Simulation summary

ωB97X-D3(BJ) predicts that the reactant complex of the gas-phase ligand exchange NbF5 + SiH3N(CH3)2 → Nb(N(CH3)2)F4 + SiH3F (singlet) has a silicon–fluorine distance for the bond that the reaction forms of 2.77 Å and a MBO of the Si–F bond that forms in the reaction of 0.05. ωB97X-D3(BJ) gives the reactant complex (RC) for MoOF4 + SiH(NH2)3 → MoH(O)F3 + SiF(NH2)3 in the gas phase (singlet; second reactant: a molecular model of a hydride on nitride; surface modeled: silicon nitride) a silicon–fluorine distance for the bond that the reaction forms of 3.00 Å and a MBO of the Si–F bond that forms in the reaction of 0.02. ωB97X-D3(BJ) gives the MoF6···cyclo[NHSiH2NHSiH2] reactant complex leading to Mo(NHSiH2NHSiH2F)F5 in the gas phase (singlet; second reactant: a molecular model of a silazane ring of two Si; surface modeled: silicon nitride) a silicon–fluorine distance for the bond that the reaction forms of 2.86 Å and a MBO of the Si–F bond that forms in the reaction of 0.02. ωB97X-D3(BJ) gives gaseous SiF2⁻ (doublet, anion of: silicon difluoride) a distance between the central Si atom and a coordinating F atom of 1.684 Å and a ∠F–Si–F of 97 degrees. ωB97X-D3(BJ) predicts that gaseous SiF3(StBu) (name: (tert-butanethiolato)trifluorosilane) has a distance between the central Si atom and a coordinating F atom of 1.585 Å, a d(Si–S) of 2.075 Å, a minimum F-Si-F angle of 105 degrees, a largest F–Si–F bond angle of 108 degrees, a smallest angle subtended at silicon by its fluorine and sulfur neighbours of 108 degrees and a widest F–Si–S angle of 115 degrees. ωB97X-D3(BJ) gives the transition state for MoF6 + Si(CH3)(OSiH3)3 → Mo(CH3)F5 + SiF(OSiH3)3 in the gas phase (singlet path; second reactant: a molecular model of a methyl; surface modeled: a low-k organosilicate) a distance between the Si and F atoms of the bond being made of 2.00 Å and a Mayer's bond order for the nascent silicon-fluorine bond of 0.36. ωB97X-D3(BJ) predicts that the transition state of the gas-phase ligand exchange WF6 + SiCl4 → WClF5 + SiCl3F (singlet path) has a distance between the Si and F atoms of the bond being made of 1.77 Å and a Mayer's bond order for the nascent silicon-fluorine bond of 0.68. ωB97X-D3(BJ) gives gaseous SiF2(SMe)⁺ (singlet, cation of: difluoro(methanethiolato)silicon) a distance between the central Si atom and a coordinating F atom of 1.540 Å, a d(Si–S) of 1.997 Å, a ∠F–Si–F of 115 degrees, a smallest angle subtended at silicon by its fluorine and sulfur neighbours of 122 degrees and a widest F–Si–S angle of 124 degrees. B3LYP-D4/C-PCM gives the intermediate in the aqueous cleavage of the Si-F bond of Si(OSiH3)(OH)2-F (a cluster model of fluorinated SiO2) by water (helped by HF) (3 further explicit waters, etchant at 1 mol/L, associative path; at this point: adduct) a d(Si–F) for the bond to the leaving group of 1.728 Å. ωB97X-D3(BJ) predicts that the transition state for MoF6 + Si(NH2)4 → Mo(NH2)F5 + SiF(NH2)3 in the gas phase (singlet path; second reactant: a molecular model of an amino group; surface modeled: silicon nitride) has a distance between the Si and F atoms of the bond being made of 1.99 Å and a Mayer's bond order for the nascent silicon-fluorine bond of 0.37. ωB97X-D3(BJ) gives the gas-phase silylation SiF4 + SiH4 → SiH3SiF3 + HF a r(Si–F) of the reacting bond in the first reactant of 1.57 Å, a Si–F Mayer bond order in the first reactant (reacting bond) of 1.20, a Hirshfeld charge of Si in the first reactant of 0.69 e, a bond distance d(H–Si) (reactant 2, reacting bond) of 1.48 Å and a H–Si Mayer bond order in the second reactant (reacting bond) of 0.96. ωB97X-D3(BJ) gives the transition state for gas-phase ligand exchange between GaF3 and SiH2Cl2 to give GaHF2 and SiHCl2F (S = 0 pathway) a distance between the Si and F atoms of the bond being made of 1.87 Å and a Mayer's bond order for the nascent silicon-fluorine bond of 0.56. B3LYP-D4/C-PCM gives the first intermediate in the aqueous cleavage of the Si-F bond of Si(OH)3-F by water (helped by F⁻) (3 further explicit waters, etchant at 1 mol/L, associative path; at this point: adduct) a d(Si–F) for the bond to the leaving group of 1.722 Å. ωB97X-D3(BJ) predicts that the gas-phase abstraction TaF5 + SiH3 → TaF4 + SiH3F has a Si-F bond length in the second product (bond formed by the reaction) of 1.61 Å, a Mayer bond order (MBO) of the newly formed Si–F bond in the second product of 1.06 and a Si Hirshfeld charge (product 2) of 0.43 e. B3LYP-D4/C-PCM gives the third transition state in the aqueous cleavage of the Si-F bond of SiH3-F by water (3 further explicit waters, in pure water, associative path; at this point: Si-F breaks and 2 H transfers) a d(Si–F) for the bond to the leaving group of 1.916 Å and a magnitude of the imaginary frequency ν‡ of 554 cm⁻¹. B3LYP-D4/C-PCM gives the third transition state in the aqueous cleavage of the Si-F bond of Si(OSiH3)3-F (a cluster model of fluorinated SiO2) by water (helped by F⁻) (3 further explicit waters, etchant at 1 mol/L, associative path; at this point: Si-F breaks) a d(Si–F) for the bond to the leaving group of 2.220 Å and a magnitude of the imaginary frequency ν‡ of 131 cm⁻¹. ωB97X-D3(BJ) predicts that gaseous SiFCl2I⁻ (doublet, anion of: dichlorofluoroiodosilane) has a d(Si–F) of 1.621 Å, a shortest central atom–ligand distance d(Si–Cl) of 2.112 Å, a longest Si–Cl distance from the central atom to a ligand of 2.189 Å, a d(Si–I) of 2.731 Å, a ∠Cl–Si–Cl of 101 degrees and a smallest angle subtended at silicon by its chlorine and fluorine neighbours of 97 degrees. ωB97X-D3(BJ) gives the transition state for MoOF4 + SiH(NH2)3 → MoH(O)F3 + SiF(NH2)3 in the gas phase (singlet path; second reactant: a molecular model of a hydride on nitride; surface modeled: silicon nitride) (remark: another of the model's groups binds in the highest saddle, which may lie too low) a distance between the Si and F atoms of the bond being made of 2.02 Å and a Mayer's bond order for the nascent silicon-fluorine bond of 0.42. ωB97X-D3(BJ) gives the transition state of the gas-phase reaction HF + cyclo[OSiH2OSiH2] → HOSiH2OSiH2F (singlet path; second reactant: a molecular model of a siloxane ring of two Si; surface modeled: silica) a distance between the Si and F atoms of the bond being made of 1.92 Å and a Mayer's bond order for the nascent silicon-fluorine bond of 0.57. PBE0-D3(BJ) predicts that gaseous SiF3(OAc) has a R(Si-F), central atom-ligand of 1.563 Å, a shortest Si–O bond distance between the central atom and a ligand of 1.638 Å, a longest Si–O distance from central atom to ligand of 2.832 Å, an IAO atomic charge at the Si centre of 2.09 e and a net atomic charge of the central silicon atom by Bader partitioning of 3.33 e. ωB97X-D3(BJ) gives the exchange reaction SiF4(g) + AlH3(g) → SiHF3(g) + AlH2F(g) a r(Si–F) of the reacting bond in the first reactant of 1.57 Å, a Si–F Mayer bond order in the first reactant (reacting bond) of 1.20, a Hirshfeld charge of Si in the first reactant of 0.69 e, a bond distance d(Al–H) (reactant 2, reacting bond) of 1.59 Å, an Al–H Mayer bond order in the second reactant (reacting bond) of 0.95 and a Hirshfeld charge on Al in the second reactant of 0.49 e. ωB97X-D3(BJ) gives the gas-phase silylation TS for TiF4 + Si2H6 → Ti(SiH3)F3 + SiH3F (S = 0 pathway) a distance between the Si and F atoms of the bond being made of 1.78 Å and a Mayer's bond order for the nascent silicon-fluorine bond of 0.66. PBE0-D3(BJ) gives gaseous SiF4(NH3) a R(Si-F), central atom-ligand of 1.599 Å, a R(Si-N), central atom-ligand of 2.069 Å, an IAO atomic charge at the Si centre of 2.05 e and a net atomic charge of the central silicon atom by Bader partitioning of 3.34 e. ωB97X-D3(BJ) predicts that gaseous SiF2I⁻ (singlet, anion of: difluoroiodosilyl radical) has a distance between the central Si atom and a coordinating F atom of 1.655 Å, a d(Si–I) of 2.699 Å, a ∠F–Si–F of 98 degrees and a fluorine–silicon–iodine angle of 96 degrees.